Calculated properties

monoclinic Cu2CdSnO4 (C2/m) | MACE-MPA-0 (machine-learned potential) | formation enthalpy -1.18 eV/atom
orthorhombic BiSbN2Cl2 (Cmmm), under 3 GPa pressure | DFT (PBE) | cell length a 7.191 Å | b 10.05 Å | unit cell dimension c 3.228 Å | density 6.118 g cm⁻³ | average nearest-neighbour interatomic distance 2.311 Å | shortest N–neighbor distance in the first coordination shell 2.085 Å
monoclinic Sc4YN5 (C2/m) | DFT (PBEsol) | average of the 6 shortest interatomic distances from the Y site 2.341 Å
delta′-NbN | PBEsol+SOC | near-Fermi-level density of states (DOS, window half-width ≈ 0.2 eV) 0.209 states/eV per atom | mean Fermi velocity ⟨vF⟩ 4.449 10⁵ m/s
orthorhombic La2IrSn4 (Amm2) | DFT (PBEsol) | mean atomic volume 26.0 A^3/atom
Mg4SeTe3 (P3m1), -1% biaxial strain in the (0001) plane | DFT (LDA) | ε(0) 7.8
monoclinic Ge2BiSbTe5 (Cm) | DFT (PBEsol) | mean atomic volume 30.5 A^3/atom
Ni3Al4 (C2/m) | DFT (PBE) | near-Fermi-level density of states (DOS, window half-width ≈ 0.2 eV) 0.500 states/eV per atom